Calculated properties

With r²SCAN+rVV10 on r²SCAN geometries, we obtain for an extra Ga atom in hydrogenated amorphous silicon carbonitride (SiCN:H) with 21% H (charge +2, Fermi level at mid-gap, mean over cells' lowest sites) (remark: not checked against measurements; the glass is a bond-switching model; the guest binds to a flaw of the glass in some cells; the glass settled further in some cells) an incorporation energy with respect to bulk Ga of 1.66 eV and a solution energy relative to an isolated Ga atom of -1.37 eV.

With r²SCAN+rVV10 on rescaled r²SCAN geometries, we obtain for oxygen in an interstitial position (O(i)) in Mo2C (space group Pbcn, No. 60) (lowest-energy site, O referenced to H2O with H2 as by-product) (remark: not checked against measurements; the lowest interstitial has a host atom off its site, which may take a high barrier to reach; in the undisturbed crystal it would dissolve less, bind to vacancies more strongly and perhaps move faster) a solution energy E_sol excluding zero-point energy of 1.94 eV and an impurity solution energy after r2SCAN zero-point correction of 1.75 eV.

Calculations on an extra Mo atom in amorphous sp²-bonded BN (defect charge 0, energetically preferred site of each cell, arithmetic mean over cells) with DD-PBE0 on r²SCAN geometries (remark: not checked against measurements; the glass is a bond-switching model; the glass settled further in some cells) yield a solution energy relative to an isolated Mo atom of -2.72 eV.

With r²SCAN, we obtain for rhenium in an interstitial position (Re(i)) in W2C (space group P-31m, No. 162) (remark: not checked against measurements) an E_sol(Re) vs. bulk Re of 6.19 eV.

With optB86b-vdW on r²SCAN geometries, we obtain for a silicon atom occupying an aluminum lattice site (Si(Al)) in AuAl2 (space group Fm-3m, No. 225) (rich limits from the elemental reference phases or the onset of spontaneous vacancy formation, neglecting secondary compound phases) (remark: not checked against measurements) a solution energy of Si under Au-rich conditions, relative to bulk Si of 0.29 eV and a solution energy of Si under Al-rich conditions, relative to bulk Si of 0.95 eV.

Calculations on silver in an interstitial position (Ag(i)) in V2N (space group P-31m, No. 162) with optB86b-vdW on r²SCAN geometries (remark: not checked against measurements) yield an E_sol(Ag) vs. bulk Ag of 6.69 eV.

With PBEsol on r²SCAN geometries, we obtain for iridium interstitial in amorphous Na2Si2O5 (charge state -1, E_F at midgap, averaged over the lowest-energy site of each cell) (remark: not checked against measurements; a learned potential made the glass) an incorporation energy with respect to bulk Ir of 4.89 eV and a solution energy relative to an isolated Ir atom of -3.48 eV.

With r²SCAN on r²SCAN+rVV10 geometries, we obtain for one Ne atom in amorphous Al2SiO5 (at one cell's lowest site, centred 2.95 Å from the nearest atom of the undisturbed glass, closest contact Ne to O 2.98 Å) (remark: not checked against measurements; a learned potential made the glass; bonds of the glass change) a gas insertion energy E_ins (w.r.t. the free gas, negative for binding) of -0.05 eV.

Calculations on an extra Ti atom in amorphous Ni50Ta50 (relaxed from the largest voids, mean over sites) with r²SCAN (remark: not checked against measurements; a learned potential made the glass) yield an incorporation energy with respect to bulk Ti of 0.23 eV and a saddle-point solution energy of the lowest-barrier hop vs. bulk Ti of 1.83 eV.

Calculations on osmium in an interstitial position (Os(i)) in ZrB2 (space group P6/mmm, No. 191) with PBEsol on r²SCAN geometries (remark: not checked against measurements; may not be converged with the cell's size; it pushes an atom of B off its site) yield an E_sol(Os) vs. bulk Os of 9.68 eV.

Calculations on a potassium atom occupying a niobium lattice site (K(Nb)) in Nb2N (space group P-31m, No. 162) (rich limits from the elemental reference phases or the onset of spontaneous vacancy formation, neglecting secondary compound phases) with r²SCAN (remark: not checked against measurements) yield a solution energy of K under Nb-rich conditions, relative to bulk K of 5.28 eV and a solution energy of K under N-rich conditions, relative to bulk K of 3.70 eV.

With RPBE on r²SCAN geometries, we obtain for a sodium atom occupying an aluminum lattice site (Na(Al)) in IrAl (space group Pm-3m, No. 221) (remark: not checked against measurements; may not be converged with the cell's size) a heat of solution of sodium (references: bulk Na and bulk Al) of 2.05 eV.

With r²SCAN+rVV10, we obtain for one HF molecule in Si30B8O72 glass (a borosilicate with cation ratio B:Si = 4:15) (at the minimum-energy site of one simulation cell, centre 2.69 Å from the closest atom of the guest-free glass, closest contact H···O = 1.75 Å) (remark: not checked against measurements; the glass is a bond-switching model) a gas insertion energy E_ins (w.r.t. the free gas, negative for binding) of -0.54 eV and a zero-point energy (ZPE) contribution to the energy of solution of 0.07 eV.

Calculations on an indium atom occupying a ruthenium lattice site (In(Ru)) in RuSi (space group Pm-3m, No. 221) (rich limits from the elemental reference phases or the onset of spontaneous vacancy formation, neglecting secondary compound phases) with RPBE on r²SCAN geometries (remark: not checked against measurements; may not be converged with the cell's size) yield a solution energy of In under Ru-rich conditions, relative to bulk In of 4.48 eV and a solution energy of In under Si-rich conditions, relative to bulk In of 4.01 eV.

Calculations on a copper atom occupying a nickel lattice site (Cu(Ni)) in Ni2Al3 (space group P-3m1, No. 164) with PBEsol on r²SCAN geometries (remark: not checked against measurements) yield a heat of solution of copper (references: bulk Cu and bulk Ni) of 0.82 eV.

Calculations on a lithium atom occupying a molybdenum lattice site (Li(Mo)) in Mo3Al (space group Pm-3n, No. 223) (rich limits from the elemental reference phases or the onset of spontaneous vacancy formation, neglecting secondary compound phases) with optB86b-vdW on r²SCAN geometries (remark: not checked against measurements) yield a solution energy of Li under Mo-rich conditions, relative to bulk Li of 1.75 eV and a solution energy of Li under Al-rich conditions, relative to bulk Li of 1.45 eV.